Calculated properties

Hf5 N5 O2 (space group C2/m, #12) / r2SCAN / bare Drude plasma energy 2.99 eV / smallest eigenvalue of the unscreened plasma frequency tensor 1.48 eV / lowest plasmon energy 1.54 eV / interband transition threshold 2.34 eV / width of the transparency window above the plasmon 0.81 eV / total solar absorptance of an opaque surface 70 %